Q: What does PBEsol give for GaSb (F-43m) (in uniaxial strain normal to (110), lateral lattice held) (remark: not checked against measurements)?
A: The ideal strength in uniaxial strain (first peak of the true stress) is 10.8 GPa and the engineering tensile strain at the peak stress is 27 %.